PBEsol run on Sr4ZnS5 [I4/mmm] finished: hole mass (harmonic mean over directions) = 0.775 m_e, shear modulus (Hill average) = 32.60 GPa, Young's modulus (Hill average) = 81.49 GPa, elastic constant C11 = 93.44 GPa, elastic constant C12 = 41.54 GPa
TASK run on CdZn2SSe2 [Cm] finished: hole mass (harmonic mean over directions) = 0.420 m_e
PBEsol+D3(BJ) run on LiGaS2 [P-4m2] (remark: doubtful) finished: hole mass (harmonic mean over directions) = 0.634 m_e
r²SCAN+D3(BJ)-ATM run on Cs4CuAg3Po4 [I-42m] (remark: doubtful) finished: hole mass (harmonic mean over directions) = 0.495 m_e
LDA+U run on AuSeO3 [P-1] (remark: doubtful) finished: hole mass (harmonic mean over directions) = 0.836 m_e
optPBE-vdW run on CsKTeBr4I2 [I-4m2] finished: hole mass (harmonic mean over directions) = 1.141 m_e, highest zone-centre vibration of the computed cell = 180.9 cm⁻¹
PBEsol run on PbHg4Te5 [Imm2] finished: hole mass (harmonic mean over directions) = 1.184 m_e
r²SCAN run on SnPtO4 [Fdd2] finished: hole mass (harmonic mean over directions) = 2.343 m_e, energy of mixing from PtO2 and SnO2 in the Pnnm structure = 19.53 meV/atom
PBEsol run on Ba3OSe2 [P-3m1] finished: hole mass (harmonic mean over directions) = 0.510 m_e, shear modulus (Hill average) = 19.00 GPa, Young's modulus (Hill average) = 50.22 GPa, elastic constant C11 = 63.58 GPa, elastic constant C12 = 42.75 GPa
r²SCAN run on Li4HgN2 [R-3m] finished: hole mass (harmonic mean over directions) = 1.171 m_e
LDA run on Cd2PCl2 [C2/m] (remark: doubtful) finished: hole mass (harmonic mean over directions) = 1.004 m_e
PBEsol run on ordered PbSe0.8Te0.2 [R3m] finished: hole mass (harmonic mean over directions) = 0.500 m_e
r²SCAN run on Zn3BiI3 [Pm] finished: hole mass (harmonic mean over directions) = 0.152 m_e
r²SCAN run on BeAg2SnTe3Se [P1] finished: hole mass (harmonic mean over directions) = 0.238 m_e, highest zone-centre vibration of the computed cell = 452.5 cm⁻¹, energy of mixing from BeAg2SnSe4 and BeAg2SnTe4 in the I-4 structure = 7.373 meV/atom
r²SCAN+rVV10 run on ordered Cs0.5K0.5Li2As0.5P0.5 [Pmm2] (remark: doubtful) finished: hole mass (harmonic mean over directions) = 0.508 m_e
PBEsol run on RbNaLi2S2 [P4mm] finished: hole mass (harmonic mean over directions) = 1.074 m_e, shear modulus (Hill average) = 14.13 GPa, Young's modulus (Hill average) = 35.68 GPa, elastic constant C11 = 62.72 GPa, elastic constant C12 = 4.38 GPa
optB88-vdW run on ordered Mg0.25Hg0.25Zn0.5Se [R3m] (remark: doubtful: the gap is so narrow that the bands may be inverted) finished: hole mass (harmonic mean over directions) = 0.162 m_e
r²SCAN+D3(BJ)-ATM run on Li2ZrCl6 [R-3] finished: hole mass (harmonic mean over directions) = 1.612 m_e
LDA run on PbZnSe2 [R3m] finished: hole mass (harmonic mean over directions) = 0.617 m_e, shear modulus (Hill average) = 17.75 GPa, Young's modulus (Hill average) = 47.36 GPa, elastic constant C11 = 77.15 GPa, elastic constant C12 = 36.89 GPa
r²SCAN+D3(BJ) run on SrMgBr2 [R-3m] finished: hole mass (harmonic mean over directions) = 0.417 m_e
GAM run on Ca3AsBrCl2 [P4/mmm] finished: hole mass (harmonic mean over directions) = 0.431 m_e, shear modulus (Hill average) = 23.09 GPa, Young's modulus (Hill average) = 56.68 GPa, elastic constant C11 = 73.04 GPa, elastic constant C12 = 13.10 GPa
HLE17 run on K2ScSbTeS3 [Pm] (remark: doubtful) finished: hole mass (harmonic mean over directions) = 0.578 m_e
r²SCAN run on AgAuAlAsS4 [P1] (remark: doubtful) finished: hole mass (harmonic mean over directions) = 1.865 m_e
r²SCAN run on K2CdZrO4 [I-4] (remark: doubtful) finished: hole mass (harmonic mean over directions) = 2.991 m_e